Within r²SCAN, In2B3As2Sb3 (Cm) is found to have a computed band gap of 0.00 eV.